DFT (r2SCAN) predicts that neutral antisite Fe on the Mn sublattice in Cr3FeMn2O8 (R-3m) (periodic cell with 28 atoms) (remark: doubtful: the moment doesn't fit the electron count, so bands are partly filled on this k-mesh) has a net spin magnetisation per cell of 7.978 μ_B and a largest local spin magnetic moment μ_spin of 4.081 μ_B.
TPSS gives a neutral H interstitial in ReSSe (I-4m2) (periodic cell with 24 atoms) (remark: doubtful) a net spin magnetisation per cell of 0.000 μ_B and a largest local spin magnetic moment μ_spin of 0.000 μ_B.
DFT (r2SCAN) predicts that Y incorporated on the Ta sublattice in potassium metatantalate (Pm-3m) (site fraction 1/7) has a net spin magnetisation per cell of 2 μ_B and a largest local spin magnetic moment μ_spin of 0.112 μ_B.
DFT (r2SCAN) predicts that Mg incorporated on the Sc sublattice in O6Ra2SbSc (Fm-3m) (site fraction 1/4) (remark: doubtful) has a net spin magnetisation per cell of 0.330 μ_B and a largest local spin magnetic moment μ_spin of 0.031 μ_B.
hybrid DFT (HSE06) gives Sb incorporated on the Se sublattice in CuFSeSr (P4/nmm) (site fraction 1/8) (remark: doubtful) a net spin magnetisation per cell of 1 μ_B.
DFT (r2SCAN) predicts that Cu incorporated on the Mn sublattice in GeIn2MnO6 (R3) (site fraction 1/4) (remark: doubtful: the moment doesn't fit the electron count, so bands are partly filled on this k-mesh) has a net spin magnetisation per cell of 15.2 μ_B and a largest local spin magnetic moment μ_spin of 4.197 μ_B.
DFT-PBEsol predicts that Li incorporated on the Al sublattice in AlCoMn2 (F-43m) (site fraction 1/8) (remark: doubtful: the moment doesn't fit the electron count, so bands are partly filled on this k-mesh) has a net spin magnetisation per cell of 14.22 μ_B and a largest local spin magnetic moment μ_spin of 2.651 μ_B.
TASK predicts that Ge substituting for B in Mg3BN3 (P63/mmc) (16.7% Ge) has a net spin magnetisation per cell of 1.022 μ_B and a largest local spin magnetic moment μ_spin of 0.254 μ_B.
HISS predicts that Sb incorporated on the Sn sublattice in a sheet of HfPtSe6Sn (site fraction 1/4) has a net spin magnetisation per cell of 1 μ_B and a largest local spin magnetic moment μ_spin of 0.118 μ_B.
DFT (r2SCAN) predicts that Br substituting for S (next to 3 Mo) in WMo3S4Te4 (P-6m2) (1 in 16) (remark: doubtful) has a net spin magnetisation per cell of 0.247 μ_B and a largest local spin magnetic moment μ_spin of 0.084 μ_B.
DFT (LDA) gives a neutral Cs-site vacancy in At2Cl2Cs2Pb (I4/mmm) (periodic cell with 35 atoms) (remark: doubtful) a net spin magnetisation per cell of 0.000 μ_B and a largest local spin magnetic moment μ_spin of 0.000 μ_B.
rev-vdW-DF2 predicts that Cu incorporated on the Mo sublattice in zirconium(IV) molybdate (P-3m1) (Cu doping level: 25%) (remark: doubtful: the moment doesn't fit the electron count, so bands are partly filled on this k-mesh) has a net spin magnetisation per cell of 3.255 μ_B and a largest local spin magnetic moment μ_spin of 0.811 μ_B.
PBEsol+SOC predicts that Ni incorporated on the Al sublattice in Al2SSi (I-42d) (site fraction 1/32) has a net spin magnetisation per cell of 0.993 μ_B, a largest local spin magnetic moment μ_spin of 0.491 μ_B and a maximum absolute local orbital moment of 0.057 μ_B.
DFT (r2SCAN) predicts that neutral antisite Nb on the Te sublattice in LiNbTe2 (P63/mmc) (periodic cell with 32 atoms) has a net spin magnetisation per cell of 1 μ_B and a largest local spin magnetic moment μ_spin of 0.521 μ_B.
DFT (LDA) gives a neutral Au-site vacancy in AuKSe2 (P4/mbm) (periodic cell with 32 atoms) (remark: doubtful) a net spin magnetisation per cell of 0.218 μ_B and a largest local spin magnetic moment μ_spin of 0.018 μ_B.
DFT (r2SCAN) predicts that Pd substituting for In (next to 1 Cl and 5 I) in In4ClI3 (Cmmm) (1 in 16) has a net spin magnetisation per cell of 1 μ_B and a largest local spin magnetic moment μ_spin of 0.592 μ_B.
DFT-PBEsol gives Sr substituting for Ca (site 1 of 2) in Ca4SmB3O10 (Cm) (1 in 8) a net spin magnetisation per cell of 10 μ_B and a largest local spin magnetic moment μ_spin of 4.906 μ_B.
SCAN+rVV10 gives As incorporated on the Se sublattice in GaKSe2 (C2/c) (site fraction 1/16) a net spin magnetisation per cell of 1 μ_B and a largest local spin magnetic moment μ_spin of 0.353 μ_B.
DFT-PBEsol gives a neutral Mg-site vacancy (next to 12 Co and 4 Mg) in Co8HfMg3 (P3m1) (periodic cell with 36 atoms) (remark: doubtful) a net spin magnetisation per cell of 27.04 μ_B.
GAM gives Pb incorporated on the Ag sublattice in Ag3S3SeV (R3m) (site fraction 1/12) a net spin magnetisation per cell of 1.002 μ_B and a largest local spin magnetic moment μ_spin of 0.865 μ_B.
DFT-PBEsol gives a neutral In-on-P antisite (site 1 of 4) in In2GaP3 (Pmm2) (24-atom cell) (remark: doubtful: the moment doesn't fit the electron count, so bands are partly filled on this k-mesh) a net spin magnetisation per cell of 0.779 μ_B and a largest local spin magnetic moment μ_spin of 0.122 μ_B.
r²SCAN+rVV10 gives C incorporated on the N sublattice (site 6 of 6) in Al2GaN6Sc3 (P3m1) (site fraction 1/18) a net spin magnetisation per cell of 1 μ_B and a largest local spin magnetic moment μ_spin of 0.509 μ_B.
DFT (r2SCAN) predicts that neutral antisite Sr on the Ga sublattice in CaGa4O8Sr (Imm2) (periodic cell with 28 atoms) has a net spin magnetisation per cell of 1 μ_B and a largest local spin magnetic moment μ_spin of 0.464 μ_B.
DFT-PBEsol gives In incorporated on the Mo sublattice (site 1 of 2) in β′-molybdic anhydride (site fraction 1/8) (remark: doubtful) a net spin magnetisation per cell of 3 μ_B.
r²SCAN+D3(BJ) gives Hf substituting for Bi (site 2 of 2) in Y3BiO7 (P-1) (1 in 4) a net spin magnetisation per cell of 1 μ_B and a largest local spin magnetic moment μ_spin of 0.446 μ_B.
DFT-PBEsol predicts that a neutral Li vacancy (4-fold site) in Li2SO4 (Cmcm) (42-atom cell) (remark: doubtful) has a net spin magnetisation per cell of 0.252 μ_B and a largest local spin magnetic moment μ_spin of 0.019 μ_B.
DFT-PBEsol gives a neutral Bi vacancy in K2AcBiSe4 (P2/m) (32-atom cell) a net spin magnetisation per cell of 2.941 μ_B and a largest local spin magnetic moment μ_spin of 0.254 μ_B.
PBEsol+SOC predicts that Bi substituting for Pu in Rb2PuCl6 (P-3m1) (25% Bi) (remark: doubtful: the moment doesn't fit the electron count, so bands are partly filled on this k-mesh) has a net spin magnetisation per cell of 9.994 μ_B, a largest local spin magnetic moment μ_spin of 3.612 μ_B and a maximum absolute local orbital moment of 2.720 μ_B.
DFT-PBEsol predicts that vanadium incorporated on the Sn sublattice in O4PtSn (P2/m) (site fraction 1/4) has a net spin magnetisation per cell of 1 μ_B and a largest local spin magnetic moment μ_spin of 0.803 μ_B.
mBJ predicts that Ti incorporated on the Cd sublattice in cadmium silicon diphosphide chalcopyrite (site fraction 1/10) has a net spin magnetisation per cell of 2 μ_B and a largest local spin magnetic moment μ_spin of 1.382 μ_B.
DFT-PBEsol predicts that a neutral Mg-site vacancy (site 2 of 2) in Cd2MgS3 (Cm) (periodic cell with 36 atoms) (remark: doubtful: the moment doesn't fit the electron count, so bands are partly filled on this k-mesh) has a net spin magnetisation per cell of 1.254 μ_B and a largest local spin magnetic moment μ_spin of 0.190 μ_B.
DFT (r2SCAN) predicts that H incorporated on the O sublattice (site 3 of 3) in magnesium selenate (Pnma) (site fraction 1/32) has a net spin magnetisation per cell of 1 μ_B and a largest local spin magnetic moment μ_spin of 0.328 μ_B.